| Formula | Symmetry | Case | Functional | Result |
|---|---|---|---|---|
| ZrTiSi4 | C2/m | (001) surface, 21.7 Å film | r2SCAN | vacuum work function 4.28 eV |
| HfZrP2I2 | - | sheet | WC | E_vac − E_CBM 4.35 eV |